HfSnO4 [No. 164] ((0001) biaxial strain, ε = -1%) was studied in rVV10, where its calculated VBM–CBM gap equals 2.24 eV.